Compound & System & Theory & Remark & Result \\
\hline
gas-phase ligand exchange PtH(CH₃)(cod) + SiH₄ → PtH₂(cod) + SiH₃CH₃ & cod: 1,5-cyclooctadiene & PBE0-D3(BJ)//ωB97X-D3(BJ) & not checked against measurements & 298 K enthalpy of the transition structure for elementary step 1 of 2 on the singlet PES relative to infinitely separated reactants 34.5 kJ/mol \\
AlH₂I* → AlHI* + H* on the Al-terminated D0₂₃ ZrAl₃(110) surface & - & rev-vdW-DF2 & - & Al-H bond length in the transition state (breaking bond) 3.01 angstrom; imaginary frequency of the transition state (magnitude, rigid slab) 286 cm⁻¹; net Bader charge of the adsorbate at the transition state -1.39 e; ZPE(TS) − ZPE(reactant state) -0.06 eV \\